First-principles data

Np₂LaTl₃S₆ [C2/m] by r2SCAN+rVV10 -> magnitude of ms(Np) with SOC 3.44 μB